Computed values

Crystal, Space group, System, Theory, Remark, Result
face-centered cubic Au (110) on cubic ZnSe (110), -, -, r2SCAN+rVV10, this method failed a lab check: work of separation, ideal work of separation 0.877 J/m2
SiC (100) (F4̄3m) on orthorhombic Ba₂PdF₆ (100), -, -, r2SCAN+rVV10, -, ideal work of separation 2.76 J/m2; shortest distance across the interface 1.80 Å; interfacial dipole energy 1.94 eV
"bcc Cs (100) on MgCu2-type HfMo₂ (100), lattice match 2", -, -, r2SCAN+rVV10, -, ideal work of separation 0.978 J/m2; shortest distance across the interface 3.70 Å; work function difference (Cs minus HfMo₂) -1.69 eV
hexagonal Mg (101̄0) on orthorhombic AlGaN₂ (010) [wurtzite (10-10)], -, -, r2SCAN+rVV10 with HSE06 band edges, this method failed a lab check: a barrier's change between two metals on one substrate, E_c − E_F at the interface 2.22 eV; E_F − E_v at the interface 2.17 eV
rutile-type RuO₂ (110) on cubic ZrRu (110), -, -, r2SCAN+rVV10, -, ideal work of separation 4.51 J/m2; shortest distance across the interface 1.91 Å; work function difference (RuO₂ minus ZrRu) 1.19 eV
"P42/mnm MgF2(110) on Pnma YCuS2(100), fit 2", -, -, r2SCAN+rVV10 with HSE06 band edges, -, valence band offset (MgF₂ relative to YCuS₂) -5.38 eV; conduction band offset (MgF₂ relative to YCuS₂) 1.60 eV
InGaAs (In content 31.25%)/In₀.₂₅Al₀.₃₇₅Ga₀.₃₇₅As heterojunction (substrate: In₀.₂₅Al₀.₇₅As(001)), -, -, HSE06 + SOC, -, conduction band offset (In₀.₂₅Al₀.₃₇₅Ga₀.₃₇₅As relative to In₀.₃₁₂₅Ga₀.₆₈₇₅As) 0.427 eV; valence band offset (In₀.₃₁₂₅Ga₀.₆₈₇₅As relative to In₀.₂₅Al₀.₃₇₅Ga₀.₃₇₅As) 0.207 eV; theoretical E_g(In₀.₃₁₂₅Ga₀.₆₈₇₅As) 0.801 eV; theoretical E_g(In₀.₂₅Al₀.₃₇₅Ga₀.₃₇₅As) 1.43 eV
NiTe₆Ti₂, No. 164, partner: SrTiO3(001), r2SCAN+rVV10, -, work of adhesion to the SrTiO₃(001) surface from r2SCAN with the rVV10 van der Waals correction 0.44 J/m2
wolframite-type ZnWO₄ (110) on trigonal GeO₂ (101̄1), -, -, r2SCAN+rVV10, -, shortest distance across the interface 1.74 Å; interfacial dipole energy 0.775 eV
"cubic CdSe (100)/cubic PbSe (100) heterostructure, lattice match 2", -, -, r2SCAN+rVV10 with HSE06 band edges, -, valence band offset (CdSe relative to PbSe) -0.944 eV; conduction band offset (CdSe relative to PbSe) 0.136 eV
Ni₄P₄Ta₅, No. 87, partner: Zn(0001), "a learned potential, on a structure that it relaxed and DFT didn't", -, "MLIP work of adhesion W_ad with Zn(0001) (MLIP-relaxed structure, no DFT relaxation) 3.05 J/m2; ratio of work of adhesion to work of cohesion for the interface with Zn(0001) (relaxed and evaluated with a machine-learning interatomic potential, without DFT relaxation) 2.54"
face-centered cubic Pt (110) on tetragonal Nb₄O₅ (100), -, -, r2SCAN+rVV10, -, ideal work of separation 5.22 J/m2; shortest distance across the interface 2.53 Å; work function difference (Pt minus Nb₄O₅) 1.25 eV
tetragonal Ca₃BN₃ (100) on tetragonal MgH₂ (110), -, -, r2SCAN+rVV10, -, ideal work of separation 0.982 J/m2; shortest distance across the interface 1.98 Å; interfacial dipole energy -1.01 eV
"cubic NaBr (110)/hexagonal CdS (112̄0) heterostructure, lattice match 2", -, -, r2SCAN+rVV10 with HSE06 band edges, -, valence band offset (NaBr relative to CdS) -1.17 eV; conduction band offset (NaBr relative to CdS) 1.98 eV
Cu₂Lu₂OZr₂, No. 139, -, DFT-r2SCAN, -, first-step magnesium uptake by weight of starting material 2.4 %
α-CaF₂ (110) on B2 TlCl (110), -, -, r2SCAN+rVV10, -, ideal work of separation 0.801 J/m2; shortest distance across the interface 2.75 Å; interfacial dipole energy -0.907 eV
Fm-3m NaBr(100) on P63/mmc AgAlO2(10-10), -, -, r2SCAN+rVV10 with HSE06 band edges, -, valence band offset (NaBr relative to AgAlO₂) -0.740 eV; conduction band offset (NaBr relative to AgAlO₂) 1.72 eV
cubic SrTiO₃ (110) on monoclinic La₂Si₂O₇ (011), -, -, r2SCAN+rVV10, -, ideal work of separation 0.893 J/m2; shortest distance across the interface 2.39 Å; interfacial dipole energy 0.183 eV
Li2TaIr4Al, P4/mmm, -, DFT-r2SCAN, -, E_form -0.68 eV/atom
trigonal TiTe₂ (0001) on rhombohedral ZrCl₂ (0001), -, -, r2SCAN+rVV10, this method failed a lab check: work of separation, ideal work of separation 0.250 J/m2
cubic FeCo (110) on cubic SrF₂ (110), -, -, r2SCAN+rVV10, this method failed a lab check: work of separation, ideal work of separation 0.718 J/m2
cubic NaCl (100)/cubic CsAu (100) heterostructure, -, -, r2SCAN+rVV10 with HSE06 band edges, -, valence band offset (NaCl relative to CsAu) -3.60 eV; conduction band offset (NaCl relative to CsAu) 2.02 eV
rhombohedral Sb (0001) on cubic NaCl (100), -, -, r2SCAN+rVV10 with HSE06 band edges, this method failed a lab check: a barrier's change between two metals on one substrate, E_c − E_F at the interface 3.67 eV; E_F − E_v at the interface 3.02 eV
CaGe/Ge (111) contact, -, -, r2SCAN with HSE06 band edges, -, E_c − E_F at the interface 0.621 eV; E_F − E_v at the interface 0.0316 eV